DFT results

## O5RuW [Pmma], N-for-O substitution (NO) (next to 2 Ru), 1 in 20
HSE results
remark: doubtful: the average over energy may be far from the value at the Fermi level itself, and can even change the other way
near-Fermi-level density of states (DOS, window half-width ≈ 0.4 eV): 0.132 states/eV per atom

## C2Cr3 [Cmcm], Si-for-C substitution (SiC) (6-fold site), 1 in 12
GGA-PBEsol results
near-Fermi-level density of states (DOS, window half-width ≈ 0.4 eV): 0.805 states/eV per atom

## As3Ga6N2P [P1]
LDA results
near-Fermi-level density of states (DOS, window half-width ≈ 0.4 eV): 0.075 states/eV per atom

## C4NbTaTi2 [Pmmm]
HSE results
near-Fermi-level density of states (DOS, window half-width ≈ 0.4 eV): 0.208 states/eV per atom